Simulation summary

formula; symmetry; functional; remark; magnetic moment [μB/atom]
W2B2Se5S; P3m1; rev-vdW-DF2; -; 0.00
trigonal Ru₂AlSi₂ (ruthenium aluminum silicide); P3̄m1; r2SCAN; -; 0.00
trigonal CaZn₇O₈ (calcium zinc oxide); P3m1; r2SCAN; -; 0.00
triclinic InGa₂Se₂S; P1; r²SCAN+rVV10; -; 0.00
rhombohedral Cs₂Hf(BO₃)₂; R3̄m; r²SCAN+rVV10; -; 0.00
tetragonal strontium metatantalate (SrTa₂O₆); P4/mmm; HSE06; -; 0.00
tetragonal K₂Cd₂SnSb (potassium cadmium tin antimonide); P4mm; r2SCAN; -; 0.00
orthorhombic PbInI₃ (lead indium iodide); Cmcm; BEEF-vdW; -; 0.00
orthorhombic LiSrP (lithium strontium phosphide); Pnma; PBEsol; -; 0.00
tetragonal CaGaCH; P4/nmm; r2SCAN; -; 0.00
rhombohedral ordered Ga₀.₅Al₀.₅H₃; R3̄; r2SCAN; -; 0.00
orthorhombic Ca₃InAs₃ (calcium indium arsenide); Pnma; BEEF-vdW; -; 0.00
orthorhombic Ti₃ZnN (titanium zinc nitride); Cmcm; r2SCAN; -; 0.00
cubic BaAuP (barium gold phosphide); P2₁3; r²SCAN+rVV10; -; 0.00
rhombohedral Ho₃Mg₂Sb₄ (holmium magnesium antimonide); R3̄m; r2SCAN; 4f moments left out; 0.00
Na2HfF6; P321; r2SCAN; -; 0.00